{"formula": "Al3Sc (111)/AlF3 (01−12) (rhombohedral trifluoride type) interface", "xc": "r2SCAN+rVV10", "interfacial separation [Å]": 1.87}
{"formula": "Ag (111)/HfO2 (101) (tetragonal zirconia structure) interface", "xc": "r2SCAN+rVV10", "interfacial separation [Å]": 2.44}